Computed values

We ran LAK on r2SCAN geometries on Ge (Fd-3m) with Tl on 0.781% of the Ge sites (3.4×10²⁰ cm⁻³) (periodic array of neutral dopants, at the undoped r2SCAN lattice, no spin-orbit coupling, conduction band edge taken at L) (remark: not checked against measurements) and found that its depth of EF below the valence-band edge for rigid undoped-host bands with the same hole count is 0.209 eV and its DOS at the Fermi level in the rigid-band approximation (undoped host, same hole density) is 2.6e+21 per eV per cm³.
When In-site-doped InAs (F-43m) with 2.8×10²⁰ Zn atoms per cm³ (1.56% of that sublattice) (ordered doping with neutral centers, lattice parameters constrained to undoped r2SCAN+rVV10 values, excluding spin-orbit coupling) is calculated with r²SCAN (remark: not checked against measurements), the depth of the Fermi level below the VBM is 0.113 eV and the CBM position above EF is 0.246 eV.
When 4H-SiC (P63mc) with Al on 2.78% of the Si sites (1.3×10²¹ cm⁻³) (periodic array of neutral dopants, site beside 4 C (hexagonal), at the undoped r2SCAN lattice, site symmetry 3m, no spin-orbit coupling) is calculated with HSE06 on r2SCAN geometries (remark: not checked against measurements; another form is close in energy, and other methods may prefer it), the depth of the Fermi level below the VBM is 0.194 eV and the CBM position above EF is 3.214 eV.
When silicon (space group Fd-3m) substitutionally doped with boron to 3.9×10²⁰ atoms/cm³ (0.781 atomic percent) (neutral dopants arranged periodically, fixed undoped r2SCAN cell, without spin-orbit interaction) is calculated with TASK on r2SCAN geometries (remark: not checked against measurements), the depth of the Fermi level below the VBM is 0.186 eV and the CBM position above EF is 1.197 eV.
We ran HSE06 on r2SCAN+rVV10 geometries on 2H-WS2:As (P63/mmc, [As] = 5.7×10²⁰ cm⁻³, 1.56% of S sites) (non-SOC calculation, bulk layered phase, ordered array of charge-neutral dopants, undoped lattice constants from r2SCAN+rVV10) (remark: not checked against measurements) and found that its depth of the Fermi level below the VBM is 0.364 eV and its CBM position above EF is 1.841 eV.
When 2H-MoS2:As (P63/mmc, [As] = 3.7×10²⁰ cm⁻³, 1% of S sites) (non-SOC calculation, bulk layered phase, ordered array of charge-neutral dopants, undoped lattice constants from r2SCAN+rVV10) is calculated with TASK on r2SCAN+rVV10 geometries (remark: not checked against measurements), the depth of EF below the valence-band edge for rigid undoped-host bands with the same hole count is 0.252 eV and the DOS at the Fermi level in the rigid-band approximation (undoped host, same hole density) is 2.2e+21 per eV per cm³.
We ran r²SCAN on Ge-site-doped SiGe (F-43m) with 3.7×10²⁰ In atoms per cm³ (1.56% of that sublattice) (ordered-alloy model without spin-orbit coupling, periodic arrangement of neutral dopant atoms, undoped bulk r2SCAN cell dimensions) (remark: not checked against measurements) and found that its depth of the Fermi level below the VBM is 0.184 eV and its CBM position above EF is 0.878 eV.
We ran TASK on r2SCAN+rVV10 geometries on 2H-WS2 (P63/mmc) with 12.5% of the W atoms replaced by Ta (2.3×10²¹ cm⁻³) (non-SOC calculation, bulk layered phase, ordered array of charge-neutral dopants, undoped lattice constants from r2SCAN+rVV10) (remark: not checked against measurements) and found that its E_VBM − EF of the pure host at equal hole concentration with a homogeneous compensating background charge is 0.757 eV.
When Si3Ge (P-4m2) containing 1.5×10²¹ In atoms/cm³ in place of 12.5% of the Ge atoms (ordered-alloy model without spin-orbit coupling, periodic arrangement of neutral dopant atoms, undoped bulk r2SCAN cell dimensions) is calculated with LAK on r2SCAN geometries (remark: not checked against measurements), the depth of EF below the valence-band edge for rigid undoped-host bands with the same hole count is 0.422 eV and the DOS at the Fermi level in the rigid-band approximation (undoped host, same hole density) is 6e+21 per eV per cm³.
When 2H-WSe2:Nb (P63/mmc, [Nb] = 6.7×10²⁰ cm⁻³, 4.17% of W sites) (non-SOC calculation, bulk layered phase, ordered array of charge-neutral dopants, undoped lattice constants from r2SCAN+rVV10) is calculated with r2SCAN on r2SCAN+rVV10 geometries (remark: not checked against measurements; the sampled k-points may miss some valleys), the depth of the Fermi level below the VBM is 0.265 eV and the CBM position above EF is 1.365 eV.
We ran LAK on r2SCAN geometries on As-site-doped GaAs (F-43m) with 8.1×10²⁰ Ge atoms per cm³ (3.7% of that sublattice) (neutral dopants arranged periodically, fixed undoped r2SCAN cell, without spin-orbit interaction) (remark: not checked against measurements) and found that its E_VBM − EF of the pure host at equal hole concentration with a homogeneous compensating background charge is 0.246 eV.
When GaAs:Mg (F-43m, [Mg] = 1.4×10²¹ cm⁻³, 6.25% of the Ga sublattice) (neutral dopants arranged periodically, fixed undoped r2SCAN cell, without spin-orbit interaction) is calculated with TASK on r2SCAN geometries (remark: not checked against measurements), the E_VBM − EF of the pure host at equal hole concentration with a homogeneous compensating background charge is 0.362 eV.